| Crystal | Symmetry | Case | Functional | Remark | Substitution energy E_sub [eV] |
|---|---|---|---|---|---|
| TiTa3Co8 | P-4m2 | W dopant on a Ta site (W_Ta) (next to 12 Co and 4 Ta), site fraction 1/6 | r2SCAN meta-GGA | - | 0.47 |
| CrMn2Co | Fm-3m | Ni dopant on a Co site (Ni_Co), site fraction 1/8 | MACE-MPA-0 (machine-learned potential) | - | -0.05 |
| Sc4NS | C2/m | P dopant on a S site (P_S), site fraction 1/6 | HSE06 hybrid DFT | - | 0.82 |
| GeSi3C3Sn | Pm | Sb dopant on a Sn site (Sb_Sn), site fraction 1/4 | optPBE-vdW | doubtful: it includes the strain energy of another functional's geometry | 1.03 |
| PdNiZn5 | P4/mmm | Fe dopant on a Ni site (Fe_Ni), site fraction 1/4 | r2SCAN meta-GGA | doubtful | 1.13 |
| In3GaSe3S | - | Zn dopant on a Ga site (Zn_Ga) in a sheet, site fraction 1/4 | r2SCAN meta-GGA | - | 0.77 |
| Sr2Ca2SbBiO | I4mm | As dopant on a Bi site (As_Bi), site fraction 1/5 | DFT (PBEsol) | - | -0.49 |
| In3N2P | P1 | O dopant on a N site (O_N) (site 3 of 4), site fraction 1/8 | DFT (PBEsol) | - | -2.37 |
| copper germanium sulfide | Cmc2_1 | Sn dopant on a Ge site (Sn_Ge), site fraction 1/6 | r2SCAN+D3(BJ) | doubtful: it includes the strain energy of another functional's geometry | 0.05 |
| CsLiFeS2 | Cmme | P substituting for S, 1 in 12 | DFT-LDA | doubtful: it includes the strain energy of another functional's geometry | 2.08 |
| Sc2Pt9Ni | P4/mmm | Ti dopant on a Sc site (Ti_Sc), site fraction 1/4 | r2SCAN meta-GGA | doubtful: it includes the strain energy of another functional's geometry | 0.28 |
| ZnIn2SSe3 | P1 | Sb dopant on a Se site (Sb_Se) (site 2 of 3), site fraction 1/15 | DFT (PBEsol) | - | 1.84 |